Calculated properties

Q: What does r2SCAN give for alpha-SrTa2O6?
A: The mean atoms-in-molecules (AIM) charge on Sr is 1.67 e, the mean atoms-in-molecules (AIM) charge on Ta is 3.03 e and the mean atoms-in-molecules (AIM) charge on O is -1.29 e.

Q: What does r2SCAN give for triclinic NaPO3 (P-1, No. 2)?
A: The bulk elastic modulus is 49 GPa.

Q: What does r2SCAN give for orthorhombic YCoAl4 (Cmcm, No. 63)?
A: The unscreened Drude ħω_p is 4.23 eV, the minimum principal-axis bare plasma energy ħω_p,min is 2.55 eV, the lowest plasmon energy ħω_pl is 15.78 eV, the fraction of incident sunlight absorbed by an opaque specimen is 41 %, the light transmittance τv of a 10 nm layer is 20 % and the hyperbolic bandwidth is 0.00 eV.

Q: What does r²SCAN+rVV10 give for monoclinic CsAuCl4 (C2/c, No. 15)?
A: The bulk elastic modulus is 14 GPa.

Task: estimate the r2SCAN result for Sr3Mg2Au3Sn (Amm2).
Answer: unscreened Drude ħω_p 3.11 eV, minimum principal-axis bare plasma energy ħω_p,min 2.08 eV, lowest plasmon energy ħω_pl 9.75 eV, plasmonic figure of merit −ε′/ε″ at 633 nm 0.49, fraction of incident sunlight absorbed by an opaque specimen 38 % and light transmittance τv of a 10 nm layer 36 %

Q: What does r²SCAN+rVV10 give for monoclinic BaLuAgTeS2 (P21/m, No. 11)?
A: The Ag–S nearest-neighbor distance is 2.58 Å, the Lu–S nearest-neighbor distance is 2.63 Å, the Ag–Te nearest-neighbor distance is 2.83 Å and the Ba–S nearest-neighbor distance is 3.16 Å.

Task: estimate the r²SCAN+rVV10 result for monoclinic Rb2Ac2PaS6 (C2/m, No. 12).
Answer: depth of the opposite-spin VBM below the overall VBM 2.26 eV and opposite-spin conduction band edge above the CBM 0.11 eV

Q: What does r2SCAN give for triclinic Cu2WO4 (P-1, No. 2)?
A: The me* (DOS) is 5.9 m0, the effective density of states in the conduction band at 300 K is 3.6e+20 per cm³, the E_CB2 − E_CB1 is 0.00 eV, the mh is 9.4 m0, the mdh* is 8.7 m0 and the effective valence band density of states (300 K) is 6.5e+20 per cm³.

Task: estimate the r²SCAN+rVV10 result for orthorhombic Ag2CuAuO4 (Immm, No. 71).
Answer: calculated Eg 0.00 eV

Task: estimate the r2SCAN result for V5Ru6In (Immm).
Answer: V-3d N(EF) per eV per V atom 1.29, Ru-4d N(EF) per eV per Ru atom 0.54, In-5s N(EF) per eV per In atom 0.011 and In-5p N(EF) per eV per In atom 0.12

Task: estimate the HSE06 result for GaPSe4 (C2/c).
Answer: calculated direct band gap 2.16 eV and bandgap calculated with spin–orbit coupling (SOC) 2.07 eV

Task: estimate the r2SCAN result for PtCu5Zn4 (C2/m).
Answer: formation enthalpy -0.19 eV per atom

Q: What does r2SCAN give for La2PdSi (P21/m)?
A: The mean atoms-in-molecules (AIM) charge on La is 1.38 e, the mean atoms-in-molecules (AIM) charge on Pd is -1.39 e and the mean atoms-in-molecules (AIM) charge on Si is -1.37 e.

Q: What does r2SCAN give for CaAgAu2 (Cmcm)?
A: The hyperbolic bandwidth is 0.00 eV and the mean imaginary part of the interband dielectric function from 800 to 2500 nm is 37.

Q: What does r2SCAN give for triclinic KMgH9C2O10 (P-1, No. 2)?
A: The elastic shear modulus is 18.6 GPa, the Young's modulus is 47.8 GPa, the Poisson ratio (ν) is 0.28, the crystallographic density Dx is 2.04 g/cm³, the bulk modulus of elasticity is 30.3 GPa and the universal anisotropy index A^U is 1.9.

Task: estimate the r2SCAN result for tetragonal HfZnGe (P4/nmm, No. 129).
Answer: zz component of the Hf electric-field-gradient tensor in its principal axis system 1.96 ×10²¹ V/m², asymmetry parameter of the electric field gradient at Hf 0.00, Hf quadrupolar coupling constant CQ (absolute value) 159 MHz, Hf NQR frequency ν_NQR (highest line) 34.1 MHz, zz component of the Zn electric-field-gradient tensor in its principal axis system -1.67 ×10²¹ V/m² and asymmetry parameter of the electric field gradient at Zn 0.00

Q: What does r²SCAN+rVV10 shifted to the HSE06 gap give for Na6Sn2Se7 (C2/c)?
A: The zero-frequency electronic refractive index is 2.24, the electronic dielectric constant is 5.00, the refractive index at a wavelength of 589 nm is 2.43, the double refraction at long wavelengths is 0.104, the birefringence Δn at 589 nm is 0.169 and the photon energy at which the direct absorption coefficient reaches 1 μm⁻¹ is 2.50 eV.

Task: estimate the r2SCAN result for tetragonal YMg2Zn2 (I4/mmm, No. 139).
Answer: wavelength of the dip in R(λ) 430 nm and reflectance at the dip 50 %

Q: What does r2SCAN give for orthorhombic NaCdAs (Pnma, No. 62)?
A: The elastic constant C44 is 24.5 GPa, the elastic constant C55 is 25.0 GPa and the elastic constant C66 is 13.9 GPa.

Q: What does r²SCAN with spin–orbit coupling give for cubic CuCdCr4Se8 (F-43m, No. 216)?
A: The spin magnetization μ₀M is 0.44 T.

Task: estimate the HSE06 result for monoclinic Eu2SiSe4 (P21/m, No. 11).
Answer: calculated Eg 1.84 eV

Q: What does r2SCAN give for tetragonal CaNb2Ru3 (P4/mmm, No. 123)?
A: The L* is 79, the a* is 1, the CIELAB b* is -1 and the CIELAB chroma is 1.

Q: What does r2SCAN give for NaAlH2 (Pm)?
A: The me* (DOS) is 0.56 m0, the effective density of states in the conduction band at 300 K is 1.1e+19 per cm³, the E_CB2 − E_CB1 is 0.80 eV, the mh is 0.32 m0, the mdh* is 2.2 m0 and the effective valence band density of states (300 K) is 8.3e+19 per cm³.

Task: estimate the r²SCAN+rVV10 result for trigonal RbHgUCl6 (P-31c, No. 163).
Answer: mean Rb Bader volume 31.3 Å^3, mean Hg Bader volume 41.2 Å^3, mean U Bader volume 17.4 Å^3 and mean Cl Bader volume 33.8 Å^3

Task: estimate the HSE06 result for triclinic YBi15Ti12O48 (P1, No. 1).
Answer: bandgap calculated with spin–orbit coupling (SOC) 3.34 eV

Q: What does r2SCAN give for orthorhombic La2Pd9Ga (Cmmm, No. 65)?
A: The reflectivity (450 nm) is 56 %, the reflectivity (550 nm) is 58 %, the reflectivity (633 nm) is 61 % and the reflectivity (650 nm) is 61 %.

Q: What does r2SCAN give for tetragonal ZrCoNiSi2 (I-4m2, No. 119)?
A: The mean Zr Bader volume is 13.7 Å^3, the mean Co Bader volume is 12.9 Å^3, the mean Ni Bader volume is 13.0 Å^3 and the mean Si Bader volume is 14.1 Å^3.

Task: estimate the r²SCAN+rVV10 result for monoclinic Ba2NdPaAs4 (P2/m, No. 10).
Answer: Pa–As nearest-neighbor distance 2.85 Å, Nd–As nearest-neighbor distance 3.02 Å and Ba–As nearest-neighbor distance 3.26 Å

Q: What does r2SCAN give for Gd3Ni6Ga2 (Im-3m)?
A: The formation enthalpy is -0.48 eV per atom.

Q: What does r2SCAN give for monoclinic BaAu2Zn3 (C2/m, No. 12) (remark: metallic, and in good metals electrons carry most of the heat)?
A: The ratio of bulk to shear moduli (K/G) is 4.03, the speed of sound (longitudinal) is 2.94 km/s, the vt is 1.27 km/s, the average acoustic velocity is 1.43 km/s, the Debye temperature is 153 K and the lower limit of lattice thermal conductivity is 0.39 W m-1 K-1.

Task: estimate the r2SCAN result for trigonal BaLaZn2Si2 (P-3m1, No. 164).
Answer: mean imaginary part of the interband dielectric function from 800 to 2500 nm 11

Task: estimate the HSE06 result for 1T-MoS2 (P-3m1).
Answer: calculated Eg 0.00 eV